{"compound": "MgCo2Al3", "space_group": "P4/mmm", "system": "with the lattice vectors of MgRu2Al3", "method": "WC", "DOS within ~0.2 eV of EF [states/eV per atom]": 0.430, "spin polarization near EF [%]": -3.64, "maximum atom-resolved spin moment [μ_B]": 0.622}
{"compound": "Hf2Zr2CN3", "space_group": "Pmmm", "method": "DFT-r2SCAN", "DOS within ~0.2 eV of EF [states/eV per atom]": 0.292}
{"compound": "L1₂-ordered Pd3Ag", "method": "vdW-DF2", "DOS within ~0.2 eV of EF [states/eV per atom]": 1.210}
{"compound": "Au3Ag2", "space_group": "Immm", "method": "DFT-PBEsol", "DOS within ~0.2 eV of EF [states/eV per atom]": 0.266}
{"compound": "MgCuZn", "space_group": "Imma", "method": "WC", "DOS within ~0.2 eV of EF [states/eV per atom]": 0.240}
{"compound": "WRu3Co2", "space_group": "P-6m2", "method": "r2SCAN+rVV10", "DOS within ~0.2 eV of EF [states/eV per atom]": 1.007, "spin polarization near EF [%]": -0.04, "maximum atom-resolved spin moment [μ_B]": 1.744}
{"compound": "Sc3AlO", "space_group": "Pm-3m", "system": "on the lattice of Sc3GaO", "method": "r2SCAN-L", "DOS within ~0.2 eV of EF [states/eV per atom]": 0.660}
{"compound": "TiVS3Se", "space_group": "Cm", "method": "rVV10", "DOS within ~0.2 eV of EF [states/eV per atom]": 0.502, "spin polarization near EF [%]": 68.04, "maximum atom-resolved spin moment [μ_B]": 0.973}
{"compound": "manganese phosphide (MnP)", "space_group": "Cmcm", "method": "rev-vdW-DF2", "DOS within ~0.2 eV of EF [states/eV per atom]": 0.763, "Fermi-surface average of vF [10⁵ m/s]": 1.928}
{"compound": "Ti3Mo3RhCu", "space_group": "R3", "method": "HSE12", "DOS within ~0.2 eV of EF [states/eV per atom]": 0.468}
{"compound": "ordered Si0.5Ge0.3Sn0.2", "space_group": "R3m", "system": "under 1 GPa pressure", "method": "DFT-r2SCAN", "DOS within ~0.2 eV of EF [states/eV per atom]": 0.047}
{"compound": "Ni2CuAl", "space_group": "P4/mmm", "method": "DFT (LDA)", "DOS within ~0.2 eV of EF [states/eV per atom]": 0.252, "G_Hill [GPa]": 94.60, "E_Hill [GPa]": 246.2, "C11 [GPa]": 297.2, "C12 [GPa]": 141.2, "C13 [GPa]": 180.5}